Simulation summary

Ir(acac)(CO)2 adsorbed on Si-terminated IrSi(011) (axes b < a < c), acac: acetylacetonate by rev-vdW-DF2 => smallest bond length between Ir of the adsorbate and Si of the surface 2.39 Å, shortest Ir(adsorbate)–Ir(surface) bond length 2.79 Å, smallest bond length between O of the adsorbate and Si of the surface 1.72 Å, smallest bond length between C of the adsorbate and Ir of the surface 1.95 Å, smallest bond length between C of the adsorbate and Si of the surface 2.43 Å, d_max(C-C) within the adsorbate 1.49 Å
the reaction Ru(cyclo[CCHCHCHCHCH])(chd)* → Ru(chd)* + cyclo[CCHCHCHCHCH]* on Ru(10-15), chd: 1,3-cyclohexadiene by r²SCAN+rVV10//rev-vdW-DF2 (remark: the same calculation in rev-vdW-DF2 missed its lab check) => E_TS − E_IS, with the adsorbed reactant as initial state 1.57 eV
the reaction AlCl* → Al* + Cl* on Al-terminated RuAl(100) by r²SCAN+rVV10//rev-vdW-DF2 (remark: the same calculation in rev-vdW-DF2 missed its lab check) => E_TS − E_IS, with the adsorbed reactant as initial state 0.33 eV, transition-state energy referenced to the vapor-phase reactant -1.24 eV
gas-phase DI channel e⁻ + CrO2(NH2)2 → 2e⁻ + CrO(NH2)2⁺ + O by ωB97M-V//ωB97X-D3(BJ) (remark: not checked against measurements; unsure, as CCSD(T) disagrees; the double hybrid and the other functionals disagree; a structure keeps a stray imaginary mode) => thermochemical threshold at 0 K 12.46 eV